GGA-PBEsol predicts that Ge2 Hf1 O8 Sn1 [I4̄] (ε = +1.6% along [001], all other strain components zero) has an avg. NN distance rNN of 1.841 Å, a shortest Hf–X distance (X in the first shell) of 2.095 Å and a longest Hf bond length in the first coordination shell of 2.285 Å.
r²SCAN+D3(BJ) predicts that germanium(IV) iodide [P4̄3m] (in the unit cell of SnI₄) has an avg. NN distance rNN of 2.517 Å and an average distance from the Ge site to its 4 nearest neighbors of 2.517 Å.
GGA-PBEsol predicts that a sheet of Hf1 Mo1 Nb1 S6 has an avg. NN distance rNN of 2.443 Å, a thickness excluding van der Waals radii of 3.056 Å, an a of 5.804 Å and an average distance from the Nb site to its 6 nearest neighbors of 2.462 Å.
GGA-PBEsol predicts that Au1 Cr2 [I4/mmm] (in the unit cell of Cr₂Tl) has an avg. NN distance rNN of 2.533 Å and an average distance from the Au site to its 14 nearest neighbors of 2.909 Å.
LDA gives Co1 Pd1 Te4 [P2/m] (ε_biax = -2.4% in the (001) plane, all other strains zero) an avg. NN distance rNN of 2.514 Å, a shortest Co–X distance (X in the first shell) of 2.488 Å and a longest Co bond length in the first coordination shell of 2.494 Å.
GGA-PBEsol gives Cu3 Se2 Te1 [P3m1] (ε_biax = +2% in the (0001) plane, all other strains zero) an avg. NN distance rNN of 2.450 Å, a shortest Cu–X distance (X in the first shell) of 2.373 Å and a longest Cu bond length in the first coordination shell of 2.758 Å.
PBE+D3(BJ) predicts that Se4 Sn1 Zr1 [P2/m] (in the unit cell of ZrSnS₄) has an avg. NN distance rNN of 2.654 Å and an average distance from the Se site to its 3 nearest neighbors of 2.673 Å.
GGA-PBEsol predicts that rubidium chloride [Fm3̄m] (in the unit cell of KCl) has an avg. NN distance rNN of 3.108 Å and an average distance from the Rb site to its 6 nearest neighbors of 3.108 Å.
rVV10 gives Sc2Ge2Te5 [P-3m1] (-3% biaxial strain in the (0001) plane, other dimensions held) an avg. NN distance rNN of 2.915 Å, a shortest Ge–X distance (X in the first shell) of 2.966 Å and a longest Ge bond length in the first coordination shell of 2.990 Å.
r²SCAN+D3(BJ) predicts that Bi1 S3 Sb1 [C2/m] (in the unit cell of BiSbSe₃) has an avg. NN distance rNN of 2.545 Å and an average distance from the S site to its first coordination shell of 2.607 Å.
GGA-PBEsol gives Co2 Ge1 Ni1 Si1 [P3m1] ([112̄0]–[0001] shear strain: +2.25%) an avg. NN distance rNN of 2.319 Å, a shortest Co–X distance (X in the first shell) of 2.186 Å and a longest Co bond length in the first coordination shell of 2.526 Å.
r²SCAN predicts that ZrRu3Si2Ge2 [Pm] (on the lattice of ZrPt3Si2Ge2) has an avg. NN distance rNN of 2.494 Å and an average distance from the Ru site to its first coordination shell of 2.705 Å.
GGA-PBEsol predicts that LiAgTaNbO6 [R3] (on the lattice of NaLiTaNbO6) has an avg. NN distance rNN of 1.979 Å and an average distance from the Ag site to its 6 nearest neighbors of 2.508 Å.
PBE+D3(BJ) gives Au1 Br4 Ga1 [Cmmm] an avg. NN distance rNN of 2.610 Å, an a of 8.850 Å, a b of 9.782 Å, a c-axis lattice parameter of 3.867 Å and an average distance from the Br site to its first coordination shell of 2.611 Å.
r²SCAN gives a sheet of WTeSe an avg. NN distance rNN of 2.598 Å, a thickness excluding van der Waals radii of 3.752 Å, an a of 3.434 Å, a b of 5.925 Å and an average distance from the W site to its 6 nearest neighbors of 2.633 Å.
GGA-PBEsol gives Al1 N2 Y1 [P4/mmm] (in the unit cell of YScN₂) an avg. NN distance rNN of 2.337 Å and an average distance from the Al site to its 6 nearest neighbors of 2.341 Å.
GGA-PBEsol gives FeCo7 [P-6m2] (+1.6% biaxial strain in the (0001) plane, other dimensions held) an avg. NN distance rNN of 2.462 Å, a shortest Fe–X distance (X in the first shell) of 2.467 Å and a longest Fe bond length in the first coordination shell of 2.494 Å.
GGA-PBEsol gives Al3 Ga2 N6 Y1 [P3m1] (ε_biax = -3.6% in the (0001) plane, all other strains zero) an avg. NN distance rNN of 2.051 Å, a shortest Y–X distance (X in the first shell) of 2.265 Å and a longest Y bond length in the first coordination shell of 2.266 Å.
GGA-PBEsol predicts that Ruddlesden-Popper Sr2SnO4 [I4/mmm] (on the lattice of Sr2ZrO4) has an avg. NN distance rNN of 2.163 Å and an average distance from the Sn site to its 6 nearest neighbors of 2.060 Å.
GGA-PBEsol gives a sheet of gallium(II) selenide an avg. NN distance rNN of 2.446 Å, a thickness excluding van der Waals radii of 4.785 Å, an a of 3.741 Å and an average distance from the Se site to its 3 nearest neighbors of 2.460 Å.
GGA-PBE gives Cd2 Mg2 S3 Se1 [Cmmm] (ε_biax = +2% in the (010) plane, all other strains zero) an avg. NN distance rNN of 2.720 Å, a shortest Cd–X distance (X in the first shell) of 2.696 Å and a longest Cd bond length in the first coordination shell of 2.776 Å.
GGA-PBE predicts that a sheet of vanadium diselenide (isotropic in-plane strain of +2%) has an avg. NN distance rNN of 2.525 Å, a thickness excluding van der Waals radii of 3.167 Å, a shortest V–X distance (X in the first shell) of 2.525 Å and a longest V bond length in the first coordination shell of 2.525 Å.
r²SCAN gives AlBAs2 [R3m] (on the lattice of AlBP2) an avg. NN distance rNN of 2.099 Å and an average distance from the As site to its first coordination shell of 2.142 Å.
GGA-PBE gives PtNi3Ge4 [Pm] (+4.5% biaxial strain in the (001) plane, other dimensions held) an avg. NN distance rNN of 2.439 Å, a shortest Ge–X distance (X in the first shell) of 2.389 Å and a longest Ge bond length in the first coordination shell of 3.042 Å.
rev-vdW-DF2 gives As1 Cl1 Mn2 [P4mm] ([110]–[001] shear strain: +4.5%) an avg. NN distance rNN of 2.418 Å, a shortest As–X distance (X in the first shell) of 2.449 Å and a longest As bond length in the first coordination shell of 2.456 Å.
GGA-PBE predicts that Ga1 In2 N4 Sc1 [Cmmm] (ε = +2.25% along [001], all other strain components zero) has an avg. NN distance rNN of 2.230 Å, a shortest N–X distance (X in the first shell) of 2.143 Å and a longest N bond length in the first coordination shell of 2.405 Å.
GGA-PBEsol gives wurtzite magnesia ([11̄00]–[112̄0] shear strain: +2.25%) an avg. NN distance rNN of 1.973 Å, a shortest O–X distance (X in the first shell) of 1.973 Å and a longest O bond length in the first coordination shell of 1.993 Å.
r²SCAN gives La2NiO4 [Fmmm] (+2.25% shear strain between [001] and [110]) an avg. NN distance rNN of 2.129 Å, a shortest La–X distance (X in the first shell) of 2.335 Å and a longest La bond length in the first coordination shell of 2.805 Å.
GGA-PBEsol predicts that C5 Nb1 Ta3 Ti1 [R3m] (ε = -3% along [0001], all other strain components zero) has an avg. NN distance rNN of 2.180 Å, a shortest Nb–X distance (X in the first shell) of 2.199 Å and a longest Nb bond length in the first coordination shell of 2.208 Å.
GGA-PBE gives Hf1 Nb5 Si6 Ti4 [Amm2] (in the unit cell of HfZr₅Ti₄Si₆) an avg. NN distance rNN of 2.676 Å and an average distance from the Nb site to its 15 nearest neighbors of 3.127 Å.
GGA-PBE gives TaNb2N3 [Amm2] (+2% uniaxial strain along [100], other dimensions held) an avg. NN distance rNN of 2.227 Å, a shortest N–X distance (X in the first shell) of 2.220 Å and a longest N bond length in the first coordination shell of 2.244 Å.
GGA-PBE predicts that Ge3 Pb2 Si1 [P3m1] (ε_biax = +3% in the (0001) plane, all other strains zero) has an avg. NN distance rNN of 2.672 Å, a shortest Pb–X distance (X in the first shell) of 2.761 Å and a longest Pb bond length in the first coordination shell of 2.799 Å.